Calculated properties

We ran ωB97M-V/C-PCM//B3LYP-D4 on the aqueous cleavage of the Ti-O bond of Ti(OH)3-OTi(OH)3 (a cluster model of TiO2) by water (2 further explicit waters, in pure water, hydrolysis) (remark: this method missed its lab check; the metal has fewer neighbors than in many solids, so may react far more easily than its film; the metal may hold too few waters; ωB97M-V's barriers on metals are below measured ones; forms with a further bridge, which can be much lower, were left out) and found that its Gibbs energy of activation at 25 °C taken as the largest increase from the reactants or any preceding minimum is 39.0 kJ/mol and its log10 of the reaction rate per bond in 1/s from the Eyring equation for pure water at 25 °C is 6.0.
We ran LAK on r2SCAN geometries on a Zn atom (neighbours O at 1.85, 1.95 and 2.01 Å; nearest metal In at 2.99 Å; 2.25 Å from the defect) at an O vacancy with one H 3.1 Å away (charge 0; as H on metal; the missing O was bonded to 1 In, 1 Ga and 1 Zn; the metals nearest to the vacant site are In at 1.7 Å, Zn at 2.2 Å, Zn at 3.2 Å, In at 3.4 Å and Ga at 3.4 Å) in InGaZnO4 (amorphous, low density, 4.75 g/cm³) (remark: not checked against measurements; a learned potential made the glass; the isotropic part lacks core polarization; this form is never the stable one in HSE06) and found that its a_iso(⁶⁷Zn) is 5.3 MHz, its principal value of A(⁶⁷Zn) with the smallest magnitude is 3.2 MHz, its ⁶⁷Zn hyperfine tensor eigenvalue of second-largest magnitude is 4.5 MHz and its zinc-67 principal hyperfine parameter A of largest magnitude is 8.1 MHz.
When thermal atomic layer deposition of Ti5Si3 on Si/Ti-terminated Ti5Si3(0001), first dose [Ti(CH3CH(CH3)O)4], second dose Si3H8 (doses: 10 Pa for 2 s then 100 Pa for 10 s, with 5 s purges) is calculated with a mean-field microkinetic model on r2SCAN+rVV10//rev-vdW-DF2 (worse than guessing on published processes) (remark: this model missed its lab check; the model has no sink for the precursor's carbon, so any that stays limits growth; no growth of Ti5Si3, with solid SiO2 favoured; that may be false, as this functional puts deposition too far uphill), the net growth per cycle (GPC) of Si at 300 °C is 0.00 atoms/nm², the net growth per cycle (GPC) of Ti at 300 °C is 0.00 atoms/nm², the net growth per cycle (GPC) of Si at 400 °C is 0.00 atoms/nm² and the net growth per cycle (GPC) of Ti at 400 °C is 0.00 atoms/nm².
When a random distribution of Ru on the Al sublattice of RuAl (space group Pm-3m) (24% of Al sites or 11.8 defects per 100 total sites, initial magnetic moments parallel) is calculated with r2SCAN on PBEsol geometries (remark: this functional tends to overestimate metals' moments), the site-averaged absolute magnetic moment is 0.14 μ_B and the largest local magnetic moment magnitude is 1.57 μ_B.